Calculated properties

* Mg2CuAs2O8 [P-1]: MS-B86bl (remark: doubtful) hole mass (harmonic mean over directions) 3.424 m_e
* MgGeS2 [P4/mmm]: r2SCAN formation energy -0.9 eV per atom
* Rb4HfS4 [I-42m]: LDA (remark: doubtful: it relaxed to a cell whose proportions differ from the given one's by over 8%) lowest optical phonon at the zone centre (negative if imaginary) 23.89 cm⁻¹
* Au7Ni2 [P-31m]: HSE06 (remark: doubtful: it includes the strain energy of another functional's geometry) formation energy 0.1 eV per atom
* LaNiAs2 [P4/nmm]: PBEsol density of states within about 0.2 eV of the Fermi level 0.751 states/eV per atom
* lanthanum chromite (LaCrO3) [Imma]: ωB97X calculated band gap 9.5 eV; vs experimental value: LaCrO3 (orthorhombic, Pnma): optical gap 3.4 eV (optical measurement)
* Hf3CoO [Cmcm]: PET-OMat-S (machine-learned potential) (remark: without LO-TO splitting) highest zone-center phonon 407 cm⁻¹
* CH7P7O4 [Pc]: HISS electron effective mass 2.54 electron masses
* C8H6N2S6 [P2_1/c], at p = 1 GPa: DSH calculated band gap 1.4 eV
* Mn3Si [Fm-3m]: SCAN+rVV10 density of states within about 0.2 eV of the Fermi level 0.713 states/eV per atom, mean Fermi velocity 2.549 10⁵ m/s, spin polarisation near the Fermi level 23.03 %, largest spin moment on one atom 3.166 μB; vs experimental value: ordered moment 1.72 μB (DO3, for Mn, B site)
* SrPd5Ge2 [Immm], (001) biaxial strain, ε = +3.6%: TM calculated band gap 0.0 eV
* Tl3Ga3Se4Te2 [Cm]: r2SCAN+D3(BJ) volume 30 Å³ per atom